First-principles data

RPBE run on Zn diffusion along the Σ13 (31-40)[0001] symmetric tilt grain boundary in hcp Ru (remark: the same calculation in r2SCAN missed its lab check) finished: Arrhenius activation energy for diffusion along [0001], including any point-defect formation term = 2.72 eV, Arrhenius activation energy for diffusion along [57̄20], including any point-defect formation term = 2.65 eV, minimum activation energy over directions, referenced to bulk diffusion = -1.75 eV, Q_gb,min − Q_bulk + E_seg = -2.44 eV